{"formula": "cubic Y2O3", "sg": "Ia-3", "case": "Co migration by the interstitial mechanism, path: the lowest for long-range travel, charge +1", "xc": "HSE06", "remark": "the supercell may bias an open shell's anisotropy; not checked against measurements", "lowest principal value of the saddle's elastic dipole less the ground state's orientation average (positive if it expands the crystal) [eV]": -4.3, "middle principal value of the saddle's elastic dipole less the ground state's orientation average (positive if it expands the crystal) [eV]": 5.7, "highest principal value of the saddle's elastic dipole less the ground state's orientation average (positive if it expands the crystal) [eV]": 7.2}
{"formula": "aqueous-phase reaction of OH⁻/N(CH3)4⁺ with the low-k OSG model cluster Si(OSiH3)(CH3)2–OSiH3 that breaks the Si–O bond", "case": "3 further explicit waters, etchant at 1 mol/L, its parts already together, associative path", "xc": "ωB97M-V/SMD//B3LYP-D4", "remark": "this method missed its lab check", "Gibbs energy of the reactant complex relative to the separated reactants (25 °C) [kJ/mol]": 27.1, "Gibbs energy of the first transition state relative to the separated reactants (Si-O forms, 25 °C) [kJ/mol]": 57.3, "Gibbs energy of the intermediate relative to the separated reactants (adduct, 25 °C) [kJ/mol]": 32.8, "Gibbs energy of the second transition state relative to the separated reactants (Si-O breaks, 25 °C) [kJ/mol]": 44.8, "Gibbs energy of the product complex relative to the separated reactants (25 °C) [kJ/mol]": -6.6}
{"formula": "ordered In0.25Al0.75As", "sg": "P-43m", "case": "Si_{i} center, an ordered alloy, with the pure elements as reservoirs", "xc": "HSE06", "remark": "a lower state may be missing; the guest may have taken a host atom's site; not checked against measurements", "formation energy with Fermi level at valence band top (charge +4) [eV]": 1.19}
{"formula": "chlorine substituting for oxygen in amorphous gallium zinc oxide with Ga:Zn = 1:5", "case": "mean over sites", "xc": "HSE06 (relaxed in HSE06)", "remark": "a learned potential made the glass; not checked against measurements", "reaction energy of filling the O vacancy (negative if favourable) (from ½Cl2, charge 0 when empty and +1 when filled, Fermi level at the conduction band minimum) [eV]": -1.76, "reaction energy of filling the O vacancy (negative if favourable) (from ½Cl2, charge +2 when empty and +1 when filled, Fermi level at the conduction band minimum) [eV]": -2.76}
{"formula": "a-In-Zn-O (cation ratio In:Zn = 1:2)", "case": "Zn atom (bonded to 3 O and 1 H; to 4 O without the defect; 1.71 Å from the defect) at an O vacancy holding one H (charge +1; as H on metal; the missing O was bonded to 1 In and 3 Zn; nearest metals Zn at 1.7 Å, Zn at 2.0 Å, Zn at 2.3 Å, In at 2.8 Å and In at 3.1 Å)", "xc": "HSE06 on r2SCAN geometries", "remark": "such values missed their lab check; a learned potential made the glass; includes a lasting rearrangement of the glass", "quadrupole coupling C_Q of ⁶⁷Zn [MHz]": 14.2}
{"formula": "Ge(111), each top Ge atom capped by one Cl, after adsorption of 3.2 Cl nm⁻²", "case": "removal of one surface atom as GeCl4(g), 1.25 nm² cell", "xc": "HSE06//r2SCAN+rVV10", "remark": "not checked against measurements; a rebuilt layer, which a real surface needn't reach; an upper bound", "removal energy (at the easiest site found, with any ligands taken from the surface) [eV]": 0.53}
{"formula": "unpassivated (0001) face of hexagonal La2O3", "case": "ordered monolayer of the alcohol C10H5F17O (R-OH → RO* + H*, R = 1H,1H,2H,2H-perfluorodecyl, H* on a surface anion), 2.49 molecules per nm², 1 per cell", "xc": "BEEF-vdW on rev-vdW-DF2 geometries", "remark": "not checked against measurements; includes a rearrangement of the surface", "reaction energy per molecule (from the uncoated surface and the gas, negative if favourable) [eV]": -1.40}
{"formula": "TaN", "sg": "P-6m2", "case": "rhenium interstitial migration", "xc": "r²SCAN", "remark": "not checked against measurements", "migration barrier (within the (001) plane) [eV]": 1.29, "migration barrier (in all three dimensions) [eV]": 3.00, "solution energy at the highest saddle (against bulk Re) [eV]": 15.24}
{"formula": "CaF2", "sg": "Fm-3m", "case": "Bi_{Ca} center", "xc": "r2SCAN with HSE06 band edges", "zero phonon line (hole capture at charge -1) [eV]": 7.01, "relaxation energy (hole capture at charge -1) [eV]": 1.97, "emission width at 300 K (hole capture at charge -1) [eV]": 0.80}
{"formula": "Al2SbAs", "sg": "P-4m2", "case": "Ge on As's site, an ordered alloy", "xc": "HSE06", "distance from the Ge atom to its nearest neighbour, Al (charge 0) [Å]": 2.46, "displacement of the Ge atom from the lattice site (charge 0) [Å]": 0.03}
{"formula": "single Ir_Al defect 5.4 Å beneath the Al-terminated Al3Ti(110) surface", "xc": "rev-vdW-DF2", "height of Ir above the clean surface's top atoms [Å]": -5.37, "displacement of Ir from the lattice site [Å]": 0.03, "distance from Ir to the nearest Al [Å]": 2.66, "distance from Ir to the nearest Ti [Å]": 2.78, "Bader charge of Ir [e]": -3.05, "largest displacement of a host atom [Å]": 0.10}
{"formula": "amorphous HfO2/monolayer WS2 stack", "case": "O atom (bonded to 3 Hf at 2.00 to 2.18 Å; 2.4 Å from the defect's centre; 4.1 Å into the amorphous HfO2 from the interface) at an O vacancy (charge +1; spin moment 1 μB; 3.2 Å into the amorphous HfO2 from the interface) in a stack", "xc": "PBEsol ΔSCF on HSE06+D3(BJ) geometries", "remark": "atoms' shifts narrowly missed their lab check; one small model of the interface", "initial-state part of the O 1s shift (relative to the same atom without the defect) [eV]": 0.51, "final-state (screening) part of the O 1s shift (relative to the same atom without the defect) [eV]": -0.11}